According to r2SCAN meta-GGA, Ta4Mo (space group I4/m) has a B0 of 213 GPa.